Computed values

Task: estimate the r2SCAN shifted to the HSE06 gap result for trigonal Rb$_{2}$CoAgH$_{6}$ (space group P$\bar{3}$m1).
Answer: refractive index at long wavelengths 1.87, electronic permittivity 3.48, refractive index at 589 nm 1.93, birefringence at long wavelengths 0.266, birefringence at 589 nm 0.343 and Abbe number 16

In experiments on CaMn2O4 (marokite, Pbcm), the refractive index is 2.42 (at 589 nm, greatest principal value, approximate).
Task: estimate the r2SCAN+U shifted to the HSE06 gap result for triclinic CaMn$_{2}$O$_{4}$ (space group P$\bar{1}$).
Answer: refractive index at long wavelengths 1.99, electronic permittivity 3.97, refractive index at 589 nm 2.05, birefringence at long wavelengths 0.331, birefringence at 589 nm 0.378 and Abbe number 23